First-principles data

KNi12B6 (R-3m) / r2SCAN meta-GGA / energy of formation -0.23 eV/atom
RbBaNbS4 (Pnma) / r2SCAN meta-GGA / energy of formation -1.71 eV/atom
cubic Laves phase LaRh2 / r2SCAN meta-GGA / energy of formation -0.73 eV/atom
Sc2Pt2Hg (P4mm) / r2SCAN meta-GGA / energy of formation -1.01 eV/atom
Cs2CuNbTe4 (C2) / r2SCAN+rVV10 / energy of formation -0.82 eV/atom
KPtBr3 (P21/c) / r2SCAN+rVV10 / energy of formation -0.93 eV/atom
LaRh6AlGe3 (P-6m2) / r2SCAN meta-GGA / energy of formation -0.83 eV/atom
K4FeCrO8 (Cm) / r2SCAN+U / energy of formation -1.73 eV/atom